Simulation summary

compound & case & functional & spin-up minus spin-down electron count in the atom's Voronoi cell [electrons] & N$_d$↑ − N$_d$↓ in the atom's PAW sphere [electrons] \\
\hline
α-quartz SiO$_2$ & Zr–Zr complex (Zr$_\text{Si}$–Zr$_\text{Si}$), charge +1, spin 1/2, about C1 symmetry, nucleus: Si with 4 O at 1.59 to 1.63 Å, 3.5 Å from the atom with the most spin & HSE & 0.000 & 0.001 \\